Q: What does r²SCAN give for near-interfacial O_i defect in an a-SiO2/a-InGaZnO4 stack (4.7 Å into the amorphous InGaZnO4 from interface 1, bonded to 1 Ga + 1 In + 1 O at charge +2, bonded to 2 Ga + 2 In at charge -2) (remark: one site in one model; the glass itself may hold the carrier; the defect moves or rebonds away from this site; its depth differs with its charge; the same calculation in HSE06 missed its lab check)?
A: The Fermi level above the amorphous InGaZnO4 VBM at which charge states +2 and 0 have equal formation energy is 0.10 eV.

Q: What does r²SCAN give for nitrogen on the oxygen site near the interface of a-Al2O3 on a-InGaZnO4 (2.7 Å into the amorphous Al2O3 from interface 1) (remark: one site in one model; includes a wider rearrangement of the stack; an unsure charge correction; its depth differs with its charge; the same calculation in HSE06 missed its lab check)?
A: The Fermi level above the amorphous InGaZnO4 VBM at which charge states +5 and +4 have equal formation energy is 0.75 eV and the Fermi level above the amorphous InGaZnO4 VBM at which charge states +4 and -1 have equal formation energy is 0.97 eV.

Task: estimate the TASK result for zinc on the hafnium site near the interface of a-HfO2 on a-InGaZnO4 (1.3 Å into the amorphous HfO2 from interface 2, at a site bonded to 6 O) (remark: one site in one model; a metastable level in HSE06; includes a wider rearrangement of the stack; involves a charge at which the stack's own anions bond to each other; the same calculation in HSE06 missed its lab check).
Answer: Fermi level above the amorphous InGaZnO4 VBM at which charge states 0 and -1 have equal formation energy 1.37 eV